{"formula": "triclinic KHg2MnCl8", "sg": "P-1, #2", "xc": "r2SCAN+U+rVV10", "mean Bader atomic volume of potassium [Å3]": 22.4, "mean Bader atomic volume of mercury [Å3]": 21.8, "mean Bader atomic volume of manganese [Å3]": 9.6, "mean Bader atomic volume of chlorine [Å3]": 28.7}
{"formula": "monoclinic Zr2NiPdSn2", "sg": "Pm, #6", "xc": "r2SCAN + SOC", "valence-band spin splitting [meV]": 0.00, "conduction-band spin splitting [meV]": 0.00, "spin-splitting strength α in the conduction band [eV Å]": 0.09}
{"formula": "W3Te2Se4", "sg": "P3m1", "xc": "r2SCAN+rVV10", "calculated band gap Eg [eV]": 0.8}
{"formula": "hexagonal LiNi6Si6", "sg": "P6/mmm, #191", "xc": "r²SCAN", "3d orbital population per Ni atom (occupied states)": 8.9, "occupied Ni 3d band centre relative to EF [eV]": -2.85, "3p orbital population per Si atom (occupied states)": 3.0, "occupied Si 3p band centre relative to EF [eV]": -4.75}